Relaxed structures from a DFT study of the gas-phase protolysis In(CH3)2(OH) + H2O → In(CH3)(OH)2 + CH4

They can include metastable forms and fragments. Learned potentials proposed many of the starting structures.

A free molecule (2 C, 7 H, 1 In and 1 O atoms, singlet), relaxed in ωB97X-D3(BJ):
11
pbc="F F F"
In -0.149 0.178 -0.058
C 1.712 -0.328 -0.978
H 1.554 -0.524 -2.05
H 2.175 -1.215 -0.522
H 2.411 0.518 -0.89
C -1.351 -0.556 1.535
H -1.46 0.23 2.298
H -2.356 -0.789 1.151
H -0.93 -1.455 2.007
O -1.046 1.774 -0.882
H -0.56 2.167 -1.614

A free molecule (1 C, 5 H, 1 In and 2 O atoms, singlet), relaxed in ωB97X-D3(BJ):
9
pbc="F F F"
In -0.024 0.158 -0.466
C 0.434 -0.777 1.377
H 1.305 -1.437 1.257
H 0.659 -0.017 2.139
H -0.425 -1.371 1.72
O 0.937 -0.153 -2.169
H 0.571 0.381 -2.883
O -1.451 1.489 -0.863
H -2.006 1.726 -0.113

The reactants' complex (2 C, 9 H, 1 In and 2 O atoms, singlet), relaxed in ωB97X-D3(BJ):
14
pbc="F F F"
In -0.128 -0.16 -0.254
C 1.476 -0.645 -1.572
H 1.15 -0.559 -2.62
H 1.851 -1.667 -1.411
H 2.303 0.063 -1.409
C -1.59 -1.189 0.909
H -2.219 -0.455 1.435
H -2.242 -1.804 0.271
H -1.119 -1.853 1.65
O -0.715 1.819 -0.471
H -0.43 2.263 -1.275
O 0.865 1.187 1.464
H 0.335 1.852 0.942
H 0.463 1.149 2.341
